First-principles data

- rock-salt zirconium(III) nitride (space group Fm-3m, cubic), -0.75% biaxial strain in the (001) plane: r²SCAN (ρλ)_ab 6.606 10⁻¹⁶ Ω m², (ρλ)_c 6.690 10⁻¹⁶ Ω m², energy relative to the unstrained structure 2.797 meV atom⁻¹, average in-plane normal stress (+ tensile, − compressive) -4.941 GPa
- tetragonal yttrium dicarbide: r²SCAN (ρλ)_ab 12.50 10⁻¹⁶ Ω m², (ρλ)_c 8.231 10⁻¹⁶ Ω m²
- AlB2-type magnesium diboride (space group P6/mmm, hexagonal): r²SCAN (ρλ)_ab 8.564 10⁻¹⁶ Ω m², (ρλ)_c 11.03 10⁻¹⁶ Ω m²
- calcium subnitride (Ca2N) (space group R-3m, rhombohedral), -1.5% biaxial strain in the (0001) plane: PBEsol (ρλ)_ab 21.66 10⁻¹⁶ Ω m², (ρλ)_c 237.8 10⁻¹⁶ Ω m², energy relative to the unstrained structure 4.434 meV atom⁻¹, average in-plane normal stress (+ tensile, − compressive) -2.107 GPa
- TiNb3 (space group P4/mmm, tetragonal), on the lattice of TiW3: r²SCAN (ρλ)_ab 3.988 10⁻¹⁶ Ω m², (ρλ)_c 5.171 10⁻¹⁶ Ω m²
- WTa2 (space group P-3m1, trigonal): PBEsol (ρλ)_ab 6.056 10⁻¹⁶ Ω m², (ρλ)_c 6.229 10⁻¹⁶ Ω m²
- body-centered cubic elemental rubidium, -1.6% biaxial strain in the (001) plane: PBEsol (ρλ)_ab 25.10 10⁻¹⁶ Ω m², (ρλ)_c 25.23 10⁻¹⁶ Ω m²
- AlB2-type TaB2 (space group P6/mmm): PBE (ρλ)_ab 5.892 10⁻¹⁶ Ω m², (ρλ)_c 5.630 10⁻¹⁶ Ω m²
- hcp Ag (space group P63/mmc), +1% biaxial strain in the (0001) plane, other dimensions held: PBE (ρλ)_ab 8.606 10⁻¹⁶ Ω m², (ρλ)_c 9.002 10⁻¹⁶ Ω m², average in-plane normal stress (+ tensile, − compressive) 1.964 GPa
- β-Sn (space group I41/amd): r²SCAN (ρλ)_ab 8.226 10⁻¹⁶ Ω m², (ρλ)_c 9.587 10⁻¹⁶ Ω m²
- IrPt (space group P-6m2, hexagonal): PBEsol (ρλ)_ab 5.123 10⁻¹⁶ Ω m², (ρλ)_c 3.808 10⁻¹⁶ Ω m²
- rock-salt tantalum(IV) carbide, +1.2% uniaxial strain along [001]: PBEsol (ρλ)_ab 7.004 10⁻¹⁶ Ω m², (ρλ)_c 7.043 10⁻¹⁶ Ω m², energy relative to the unstrained structure 2.881 meV atom⁻¹, uniaxial tensile stress (negative in compression) 7.510 GPa
- fcc copper, +0.75% biaxial strain in the (001) plane: PBE (ρλ)_ab 6.772 10⁻¹⁶ Ω m², (ρλ)_c 6.824 10⁻¹⁶ Ω m², energy relative to the unstrained structure 0.233 meV atom⁻¹, average in-plane normal stress (+ tensile, − compressive) 0.602 GPa
- TaTiAl2 (space group P4/mmm, tetragonal), 1 + 1 superlattice: r²SCAN (ρλ)_ab 9.873 10⁻¹⁶ Ω m², (ρλ)_c 11.65 10⁻¹⁶ Ω m², Poisson's ratio (Hill) 0.267, aggregate compressional wave velocity VP 5.872 km/s, speed of sound (shear waves, polycrystal) 3.312 km/s, θD from elastic constants 432.4 K
- Y2C (space group R-3m), -1% biaxial strain in the (0001) plane: r²SCAN (ρλ)_ab 15.95 10⁻¹⁶ Ω m², (ρλ)_c 45.88 10⁻¹⁶ Ω m², energy relative to the unstrained structure 2.651 meV atom⁻¹, average in-plane normal stress (+ tensile, − compressive) -1.970 GPa
- HfZrTiN3 (space group I4mm): PBEsol (ρλ)_ab 6.332 10⁻¹⁶ Ω m², (ρλ)_c 16.64 10⁻¹⁶ Ω m², Poisson's ratio (Hill) 0.245, aggregate compressional wave velocity VP 7.396 km/s, speed of sound (shear waves, polycrystal) 4.298 km/s, θD from elastic constants 639.0 K